LiFe3O4 (space group P1) (start: HSE06) was studied in spin-polarised G0W0@HSE06, where its margin from the conduction edge up to the lowest empty d level by G0W0 from HSE06 equals 0.00 eV.
BeMnF4 (space group I41/a) (start: HSE06) was studied in spin-polarised G0W0@HSE06, where its margin from the conduction edge up to the lowest empty d level by G0W0 from HSE06 equals 1.98 eV.
Within spin-polarised G0W0@HSE06, VO (space group Pmmn) (start: HSE06) is found to have a margin from the conduction edge up to the lowest empty d level by G0W0 from HSE06 of 0.42 eV.
MnFeO3 (space group P-1) (start: HSE06) was studied in spin-polarised G0W0@HSE06, where its margin from the conduction edge up to the lowest empty d level by G0W0 from HSE06 equals 0.00 eV.